DFT results

At the ωB97M-V//r2SCAN+rVV10 level, the reaction C5H9O2* + H2 → tBuCOOH + H* at a full inhibitor layer of pivalic acid (bound by tBuCOOH + OH* → C5H9O2* + H2O; 3.6 per nm²) on OH-terminated amorphous Al2O3 (7.2 OH nm⁻²) (surface cell area 1.11 nm²) (remark: r2SCAN+rVV10 missed its lab check on layers' densities and losses; a higher saddle may lie on the way; one patch of a glass that a learned potential made; the slab has a lower form) shows an activation barrier from the adsorbed state of 1.23 eV and an energy of the transition state with respect to the separated reactants of 1.18 eV. According to ωB97M-V//r2SCAN+rVV10, the reaction O-H* + HfCpCl3 → O-HfCl3* + CpH (HfCpCl3 = trichloro(cyclopentadienyl)hafnium) on methylated amorphous SiO2 (a model of SiOCH), with 2.8 Si-CH3 and 1.4 OH per nm² (1.45 nm² cell) (remark: r2SCAN+rVV10 missed its lab check on barriers; one patch of a glass that a learned potential made; the slab may have a lower form) has an activation barrier from the adsorbed state of 1.44 eV and an energy of the transition state with respect to the separated reactants of 0.56 eV. According to optB88-vdW//r2SCAN+rVV10, the reaction Si-H* + SiH3Me → Si-SiH2Me* + H2 (SiH3Me = methylsilane) on Si0.5Ge0.5(100)(2×1) at 1 ML H coverage (one H on each dimer atom) (surface cell area 1.22 nm²) (remark: r2SCAN+rVV10 missed its lab check on barriers; one random arrangement of the alloy; other bonds change too) has an activation barrier from the adsorbed state of 2.08 eV and an energy of the transition state with respect to the separated reactants of 1.74 eV. According to ωB97M-V//r2SCAN+rVV10, the etch step (*Si)SiH2F → *SiH + SiHF(g) (SiHF leaving) on Si(111):H with one H per top Si (1.15 nm² supercell) (remark: r2SCAN+rVV10 missed its lab check on barriers; the products lie above the transition state; the saddle covers only part of the step; the saddle may be that of another motion) has a barrier height of 1.88 eV and an effective activation energy E_a,eff (largest uphill climb from any state to a later one, desorption included) of 2.22 eV.